compound & case & theory & highest occupied eigenvalue aligned to the electrostatic vacuum potential on the atom's side [eV] & absolute LUMO level on the vacuum scale, atom side [eV] \\
\hline
one Al atom on free-standing monolayer 1H-MoS2 with one S vacancy in the upper face & where it lands from above, in a periodic sheet of 80 atoms & HSE06+rVV10 on r²SCAN+rVV10 geometries & -6.17 & -4.75 \\
Ca single atom + V_S(top) in free-standing 1H-WS2 monolayer & where it lands from above, in a periodic sheet of 80 atoms & HSE06+rVV10 on r²SCAN+rVV10 geometries & -4.84 & -3.60 \\